DFT results

## gas-phase dissociative electron attachment e⁻ + SiMe3(NMe2) → SiMe3 + NMe2⁻
ωB97M-V//ωB97X-D3(BJ) results
remark: not checked against measurements
thermochemical threshold energy at 0 K: 3.67 eV

## electron ionization of gaseous SnCl2(CO) with neutral loss of SnCl2 to leave CO⁺ and 2 free electrons
PBE0-D3(BJ)//ωB97X-D3(BJ) results
remark: not checked against measurements
thermochemical threshold energy at 0 K: 14.19 eV

## gas-phase dissociative electron attachment e⁻ + Sn(NEtMe)2 → Sn(NEtMe) + NEtMe⁻
ωB97M-V//ωB97X-D3(BJ) results
remark: not checked against measurements
thermochemical threshold energy at 0 K: 1.97 eV

## CCl + F⁻ channel of DEA to gaseous CFCl
CCSD(T)//ωB97X-D3(BJ) results
remark: not checked against measurements
thermochemical threshold energy at 0 K: 1.56 eV